crystal	case	functional	remark	result
gas-phase reaction Al(iPr-amd)I2 → AlI2 + iPr-amd	iPr-amd: N,N'-diisopropylacetamidinate	ωB97M(2)//PBE0-D3(BJ)	not checked against measurements	molar reaction enthalpy at 298 K 520.2 kJ mol⁻¹
formation of Nb(SiH2Br)Br4 from NbBr5 and SiH2 via gas-phase insertion	-	r2SCAN-D4//ωB97X-D3(BJ)	the same calculation in ωB97M-V missed its lab check on transition metals' reaction enthalpies; the bond is only partly broken in the product	ΔH of reaction at 298 K -237.0 kJ mol⁻¹
gas-phase oxidative addition Rh(acac)(cod) + HI → RhH(acac)(cod)I	acac: acetylacetonate, cod: 1,5-cyclooctadiene	ωB97M-V//ωB97X-D3(BJ)	this method missed its lab check on transition metals' reaction enthalpies	ΔH of reaction at 298 K -33.8 kJ mol⁻¹; molar Gibbs energy change on reaction at 100 °C and a pressure of 1 bar 23.8 kJ mol⁻¹; molar Gibbs energy change on reaction at 200 °C and a pressure of 1 bar 39.6 kJ mol⁻¹; molar Gibbs energy change on reaction at 300 °C and a pressure of 1 bar 55.5 kJ mol⁻¹; molar Gibbs energy change on reaction at 400 °C and a pressure of 1 bar 71.4 kJ mol⁻¹
gas-phase reaction MoH2Cp2 + C6H5OH → MoH(OC6H5)Cp2 + H2	second reactant: a molecular model of a phenolic hydroxyl; surface modeled: an oxidised carbon mask, or a resist	ωB97M-V//ωB97X-D3(BJ)	not checked against measurements	ΔH of reaction at 298 K 5.9 kJ mol⁻¹; molar Gibbs energy change on reaction at 100 °C and a pressure of 1 bar 28.2 kJ mol⁻¹; molar Gibbs energy change on reaction at 200 °C and a pressure of 1 bar 34.8 kJ mol⁻¹; molar Gibbs energy change on reaction at 300 °C and a pressure of 1 bar 41.1 kJ mol⁻¹; molar Gibbs energy change on reaction at 400 °C and a pressure of 1 bar 47.4 kJ mol⁻¹